Simulation summary

Calculations on a free-standing 2.11 nm diameter [111] nanowire of Mo [Im-3m] (61 atoms per repeat) with r²SCAN yield a share of the bulk's bonds lost in the ideal cut (bonds of up to 3.28 Å) of 13 % and a share of undercoordinated atoms in the ideal cut of 39 %.
Calculations on an isolated Nb⁰–Hf⁰ atom pair (lowest electronic state found, spin-unrestricted) with scalar-relativistic r2SCAN yield an expectation value of S² (0.35 Å apart) of 8.75, an expectation value of S² (0.4 Å apart) of 0.76, an expectation value of S² (0.45 Å apart) of 0.75, an expectation value of S² (0.5 Å apart) of 0.76, an expectation value of S² (0.6 Å apart) of 0.76 and an expectation value of S² (0.7 Å apart) of 0.75.
Calculations on Er on Si's site in β-Si3N4 [P63/m] with r²SCAN (remark: the spin is unsure) yield a unpaired electrons outside 4f shells (charge 0) of 1 and a unpaired electrons outside 4f shells (charge -1) of 0.0.
Calculations on Y2O3(111) (bixbyite, fluorinated, F coverage 9.3 nm⁻²) with r2SCAN ΔSCF on r2SCAN+rVV10 geometries (remark: its lab check passed, but had no case like this; one of several forms of this termination) yield a core-level O 1s binding energy (interior line, about 4 Å deep, from the vacuum level, calibrated to one measured line) of 533.85 eV.
Calculations on t-ZrO2:Cr (P42/nmc) with 12.5% Cr on the cation sublattice and 3.12% charge-compensating V_O on the O sublattice (stress-free, one quasi-random Zr28Cr4O62 cell) with HSE06 (remark: not checked against measurements; the tetragonal cell is distorted, and is tetragonal only on average) yield a computed band gap (counting any defect levels) of 3.56 eV.
With r²SCAN, we obtain for Mo interstitial in a-MoN (relaxed from the largest voids, mean over sites) (remark: not checked against measurements; a learned potential made the glass) a solution energy (against bulk Mo) of 0.47 eV.
With r2SCAN+rVV10, we obtain for HfO2:Bi (6.25 cat%) in the monoclinic P21/c phase with compensating V_O on 1.56% of sites (stress-free, one quasi-random Hf30Bi2O63 cell) (remark: not checked against measurements) a shortest edge of the pseudocubic cell of 5.103 Å, a middle edge of the pseudocubic cell of 5.221 Å and a longest edge of the pseudocubic cell of 5.269 Å.
Calculations on the reaction O-H* + Mo(C6H6)2 → O-Mo(C6H6)(C6H6·H)* on Cu2O(100) with 5.6×10¹⁴ cm⁻² bridging OH (copper native oxide model) (1.43 nm² cell, gas at 10 Pa) with transition-state theory on r2SCAN+rVV10 (remark: this method missed its lab check on sticking probabilities; a lower path may exist; with estimated vibrations) yield a log10 of the prefactor of the reaction from the adsorbed state in s⁻¹ (250 °C) of 13.1 and a log10 of the rate constant of the reaction from the adsorbed state in s⁻¹ (250 °C) of 0.4.
With r²SCAN, we obtain for an extra Ru atom in amorphous WSi2 (relaxed from the largest voids, mean over sites) (remark: this method missed its lab check; a learned potential made the glass; single hops understate the barrier to diffusion) a barrier of the easiest single hop of 1.17 eV and a solution energy at the easiest hop's saddle (against bulk Ru) of -0.20 eV.
Calculations on the gas-phase DEA reaction CoFCl2 + e⁻ → CoFCl⁻ + Cl with CCSD(T)//ωB97X-D3(BJ) (remark: not checked against measurements; spin-contaminated) yield a thermochemical threshold energy at 0 K of -0.26 eV.
With r²SCAN, we obtain for an In atom (neighbours O at 2.09, 2.10, 2.16 and 2.18 Å; nearest metal In at 3.31 Å; 1.98 Å from the defect) with the most spin in its sphere at an O vacancy (charge +1; the missing O was bonded to 4 In; nearest metals In at 2.0 Å, In at 2.2 Å, In at 2.3 Å, In at 2.7 Å and In at 3.4 Å) in glassy In2O3 (remark: a learned potential made the glass; it may ionize in a larger cell; this form is never the stable one in HSE06) a net s spin on the atom (in its PAW sphere) of 0.057 electrons, a net p spin on the atom (in its PAW sphere) of 0.044 electrons and a net d spin on the atom (in its PAW sphere) of 0.008 electrons.
Calculations on the reaction Ru(dmpd)2* → Ru(CH3C(CH)CHC(CH2)CH3)(dmpd)* + H* on Ru(0001) precovered with 3.8 NH per nm² (1.59 nm² cell, dmpd: 2,4-dimethylpentadienyl) with RPBE//rev-vdW-DF2 (remark: the barrier may be too low, as DFT didn't follow the whole path; any barrier to entering the layer is left out) yield an energy of the transition state relative to the gas-phase reactant of 2.67 eV.
Calculations on the reaction CH3CCH2* → CH2CCH2* + H* on N-terminated ε-TaN(10-11) with harmonic transition-state theory on RPBE//rev-vdW-DF2 yield a log10 of the forward rate constant in s⁻¹ (200 °C) of 10.2, a log10 of the forward rate constant in s⁻¹ (300 °C) of 10.8, a log10 of the forward rate constant in s⁻¹ (400 °C) of 11.1 and a log10 of the backward rate constant in s⁻¹ (300 °C, per site at unit coverages) of 3.5.
Calculations on a surface Ru atom (bonded to 6 Al and 4 Ru, and to I of the adsorbate; 0.1 Å above the adsorbate-free surface's top heavy atom; one of 2 alike) beside intact adsorbed SiH2I2 on bare RuAl (110) substrate (coverage 1.00 per nm²) with r2SCAN ΔSCF on r2SCAN+rVV10 geometries (remark: its lab check passed, but had no case like this; its calibration, in a metal, may not carry over; at best metastable, as a reacted form is lower) yield a core-level Ru 3d5/2 binding energy (from the Fermi level, calibrated to one measured line) of 278.77 eV.
With r²SCAN, we obtain for an O atom (neighbours Zn at 2.00 Å (which has 4 O), Zn at 2.01 Å (4 O), In at 2.09 Å (5 O), In at 2.25 Å (6 O)) in indium zinc oxide (amorphous, 1 In per 1 Zn) (defect-free, quenched sample 4) (remark: not checked against measurements; a learned potential made the glass) an initial-state O 1s binding-energy shift (relative to its element's mean in the defect-free film) of 0.04 eV.
With RPBE on r2SCAN+rVV10 geometries, we obtain for a shorted capacitor of tetragonal (P4mm) KNbO3 (001) between Al(001) electrodes (16 cation planes thick, ending in NbO2 below and KO above, fcc Al strained to fit the film, abrupt single-domain model, polarized toward the top interface) (remark: not checked against measurements; an electrode reconstructed; sensitive to the k-mesh; carriers spilled into the film in r2SCAN+rVV10, so barriers and fields reflect a pinned band edge, not the interface) an out-of-plane electric field in the film (negative if it opposes the polarization) of 0.3 MV/cm.
With PBE0-D3(BJ), we obtain for gaseous NbF4(NEt2) a shortest Nb-F distance (centre to ligand) of 1.863 Å, a longest Nb-F distance (centre to ligand) of 1.886 Å, a Nb-N distance (centre to ligand) of 1.903 Å, an intrinsic atomic orbital charge on the central Nb of 2.02 e and a Bader charge on the central Nb of 2.95 e.
With harmonic transition-state theory on rev-vdW-DF2, we obtain for the reaction CH2C* → CHC* + H* on Si-terminated hexagonal MoSi2(10-11) (remark: this method missed its lab check on barriers) a log10 of the forward rate constant in s⁻¹ (200 °C) of -0.5, a log10 of the forward rate constant in s⁻¹ (300 °C) of 1.9, a log10 of the forward rate constant in s⁻¹ (400 °C) of 3.5 and a log10 of the backward rate constant in s⁻¹ (300 °C, per site at unit coverages) of 0.7.
With r²SCAN, we obtain for a Zn monovacancy paired with H at an interstitial site in InGaZnO4 [P2/m, No. 10] (with its cations ordered, net spin 1 μB at charge 0 and 0 μB at charge -1) (remark: one charge is never the lowest (negative U); such barriers missed their lab check, and real ones can be far lower) a classical capture barrier from the configuration-coordinate curves (electron capture at charge 0) of 0.70 eV.
With LDA, we obtain for tetragonal (P42/nmc) ZrO2 with Al on 6.25% of the cation sites and F on 3.12% of the anion sites (stress-free, one quasi-random Zr30Al2O62F2 cell) (remark: the same calculation in r2SCAN+rVV10 missed its lab check) an energy relative to the polar Pca21 phase of -9.5 meV per formula unit.
With r2SCAN with HSE06 band edges, we obtain for Sc substituting for La in A-type La2O3 (remark: a further charge may be stable) a lowest stable charge of -1 e.
Calculations on a C substitutional paired with F at an interstitial site in c-Si (charge +1, atom: C with 4 Si at 1.93 to 2.04 Å, part of the defect) with r2SCAN ΔSCF (remark: such values missed their lab check; one k-point can split like atoms by about 0.3 eV) yield a core-level C 1s binding-energy shift (relative to C on Si's site at charge 0) of 0.30 eV, an initial-state part of the C 1s shift (relative to C on Si's site at charge 0) of 0.22 eV and a final-state (screening) part of the C 1s shift (relative to C on Si's site at charge 0) of 0.08 eV.
Calculations on antiparallel bilayer SnSe2 with AbC AcB stacking (under a vertical pressure of 8 GPa, sites lettered from the bottom, anions in capitals) with HSE06 on r2SCAN+rVV10 geometries (remark: not checked against measurements) yield a computed band gap of 1.10 eV.
With r²SCAN, we obtain for layered hexagonal (held flat) AlN with Y on 33.3% of the cation sites (stress-free, one quasi-random Al32Y16N48 cell) (remark: the same calculation in HSE06 missed its lab check) a computed band gap (counting any defect levels) of 1.90 eV.